DFT results

[r²SCAN] As2O3 (R3c): formation energy per atom = -1.17 eV per atom [expt.: As2O3 (claudetite, P21/c): formation enthalpy -655.67 kJ/mol (298.15 K)]
[r²SCAN] zinc aluminum titanium nitride (ZnAl2TiN4) (Pmn21): formation energy per atom = -1.32 eV per atom
[r²SCAN] rubidium bismuth molybdenum oxide (RbBiMo2O8) (P-3m1): formation energy per atom = -2.02 eV per atom
[r²SCAN] CuAl2-type CrSb2 (I4/mcm), without spin polarization: formation energy per atom = 0.38 eV per atom
[r2SCAN+rVV10] Na2CdBr4 (Pbam): formation energy per atom = -1.46 eV per atom
[r²SCAN] B4Cs9O12Sc (C2): formation energy per atom = -2.26 eV per atom
[r2SCAN+rVV10] 3R beta-In2Se3: formation energy per atom = -0.64 eV per atom [expt.: In2Se3 (SOL-A): formation enthalpy -78 kcal/mol (298 K)]
[r2SCAN+D4] Br3Cl4Nb3Te (P3m1): formation energy per atom = -1.32 eV per atom